DFT-r2SCAN run on (21-30) Ti5MnSb3 surface (#193) finished: work function = 4.18 eV
r2SCAN+U run on LiZnTiRuO6 (#146) finished: net moment = 0.00 μB per atom